* CuSc5Se8 (F-43m): DFT-r2SCAN volume 24.3 Å³/atom
* Rb2TaNiS4 (Fddd): DFT-HSE06 sizes of the largest moments within atomic spheres (Ni) 0.91 μB
* NiAsS (P213): DFT-r2SCAN absorption of a small sphere in water (400 to 700 nm) 10 μm²/μm³, absorption of a small sphere in water (700 to 1350 nm) 6.0 μm²/μm³
* ZnRhF7 (Imma): DFT-r2SCAN electron mass (along b) 48 m_e